{"formula": "TaTi3Si2", "sg": "No. 65", "xc": "DFT (PBEsol)", "remark": "without LO-TO splitting", "highest Γ-point phonon frequency [cm⁻¹]": 365}
{"formula": "AlGa2B2N5", "sg": "No. 160", "xc": "PET-OMAD-S (machine-learned potential)", "Voigt–Reuss–Hill shear modulus [GPa]": 109.1, "Young's modulus (Voigt–Reuss–Hill average) [GPa]": 282.9, "single-crystal elastic constant C11 [GPa]": 355.3, "single-crystal elastic constant C12 [GPa]": 196.1, "single-crystal elastic constant C13 [GPa]": 101.5, "single-crystal elastic constant C33 [GPa]": 586.0}
{"formula": "SnTi2N", "sg": "No. 166", "xc": "HSE06 hybrid DFT", "B_0 [GPa]": 147}
{"formula": "InAl2SbAs2", "sg": "Immm", "xc": "r2SCAN meta-GGA", "calculated E_g [eV]": 0.00}